Simulation summary

formula  symmetry  system  theory  remark  result
Al12 Ca6 Hf6 La6 O48 Sb1 Sc1  R-3  (10-10) slab  DFT-r2SCAN  -  γ_surf 1.62 J m⁻²
delafossite LuAgO2  R-3m  -  DFT-r2SCAN  -  crystallographic density Dx 8.38 g/cm3; decomposition energy ΔEd (compound minus competing phases) -4 meV atom⁻¹; E_coh 5.69 eV atom⁻¹
Li2BaY2Sc2Te6  R-3m  -  DFT-r2SCAN  -  crystallographic density Dx 5.34 g/cm3; decomposition energy ΔEd (compound minus competing phases) 66 meV atom⁻¹; N(EF) 0.44 per eV per atom
Li1 Na1 Te1  P4/nmm  -  a calculation of effective masses (r2SCAN on HSE06+D3's structure, without spin-orbit coupling)  -  DOS effective mass of electrons mde 0.47 m₀; density of states effective mass of holes mdh 3.16 m₀; avg. mh* 1.36 m₀; minimum energy separation to the next conduction band for states near the CBM 0.00 eV; lightest principal electron mass 0.39 m₀; heaviest principal electron mass 0.59 m₀
La2 O2 Te1  I4/mmm  -  an optimally tuned hybrid (PBE-based)  -  optimally tuned short-range exact-exchange fraction 31.9 %; second central moment of the Wannier function used in the tuning procedure 3.45 Å²
Au1 K1  Fm-3m  -  DFT-HSE06  -  theoretical band-gap energy 2.54 eV
Cu1 Hf3 Sn3 Ta2  P63/mcm  -  DFT-r2SCAN  -  E_form -0.31 eV atom⁻¹
Au3 Pt1  R-3m  -  DFT-r2SCAN  -  modulus of rigidity 32 GPa; elastic modulus (E) 90 GPa
Mn3 O8 Ta2  I41/a  (101) slab  DFT-r2SCAN  may be polar  γ_surf 1.18 J m⁻²
Al12 Mg1 Sc3  Im-3m  spin-orbit: if heavy  DFT-r2SCAN  -  phonon-limited resistivity at 300 K along the most conductive direction (r2SCAN, with any spin-orbit correction) 15.52 μΩ cm; ratio of worst-direction to best-direction resistivity in r2SCAN, after any SOC correction 1.00; ρph(77 K) from Ziman's formula (r2SCAN, with any SOC correction) 1.33 μΩ cm; d ln ρe-ph/dT at T = 300 K (r2SCAN, SOC-corrected where applicable) 0.402 % per K; electron transport relaxation time τtr at 300 K (Drude model, r2SCAN, incl. any SOC correction) 17.0 fs; r2SCAN plasma energy including any spin-orbit correction 4.30 eV
Ag3SnGe3SiP6  I222  -  DFT-HSE06  -  theoretical minimum vertical gap between the valence and conduction bands 1.00 eV
scheelite LiLuF4  -  -  DFT-r2SCAN  -  total magnetic moment per atom 0.00 μ_B/atom
S4 Sc6 Zn1  Cmcm  -  DFT-r2SCAN  -  E_form -1.63 eV atom⁻¹
As1 Cl3 S2  P-1  -  G0W0@r2SCAN  -  theoretical difference between the direct and fundamental G0W0 band gaps without excitonic effects 0.04 eV
Hf4Sb3Te5  Pmm2  -  DFT-r2SCAN  -  E_form -0.75 eV atom⁻¹
Li7 Mg1 Te2  R3m  -  r2SCAN+rVV10  -  crystallographic density Dx 2.63 g/cm3; decomposition energy ΔEd (compound minus competing phases) 128 meV atom⁻¹; E_coh 2.41 eV atom⁻¹; N(EF) 0.23 per eV per atom
ε-VO(PO4)  Cc  -  DFT-r2SCAN  -  theoretical minimum vertical gap between the valence and conduction bands 2.06 eV
In3 O6 Sn1  R-3  -  DFT-r2SCAN  -  crystallographic density Dx 6.59 g/cm3; decomposition energy ΔEd (compound minus competing phases) 41 meV atom⁻¹; E_coh 4.52 eV atom⁻¹
Al2 Li1 P1 S2  Pnnm  -  DFT-r2SCAN  -  total magnetic moment per atom 0.00 μ_B/atom
ZnP2  P41212  -  r2SCANh  without LO-TO splitting  highest phonon wavenumber at q = 0 (without LO–TO splitting) 491 cm⁻¹
B2 LaIn  -  -  r2SCAN+rVV10  -  cell volume per atom 30.4 A^3/atom
Cs1 Ge3 Hf3 O16 Rb2 Ta1  Cm  -  r2SCANh  -  high-frequency dielectric constant 2.48; lowest zone-center optical phonon frequency 3 cm⁻¹; top of the phonon spectrum at Γ with the LO–TO correction applied 893 cm⁻¹
Cu1 O1  C2/c  -  r2SCAN+U  -  theoretical minimum vertical gap between the valence and conduction bands 1.60 eV
S2 Sb2 Se1  Pnma  carriers: electrons  DFT-HSE06  -  HSE06 conduction-band effective mass in the light-mass direction 0.20 m₀; HSE06 conduction-band effective mass in the heavy-mass direction 1.55 m₀; assured electron DOS mass mde calculated with the HSE06 hybrid functional 0.94 m₀; HSE06 Fermi surface complexity factor for electrons 3; assured n-type complexity factor calculated with the HSE06 hybrid functional 3; minimum vertical separation between the two lowest conduction bands near the CBM (HSE06) 0.00 eV